| crystal | symmetry | case | method | remark | formation energy [eV] |
|---|---|---|---|---|---|
| AgGa2La8 | P-1, no. 2 | neutral Ga interstitial (Ga_i), 33-atom cell, from the pure elements | DFT-HSE06 | doubtful: it includes the strain energy of another functional's geometry | -0.4 |
| B2FeNb2 | P4/mbm, no. 127 | neutral antisite Fe on the Nb sublattice (FeNb), 30-atom cell, from the pure elements | DFT-PBEsol | - | 1.7 |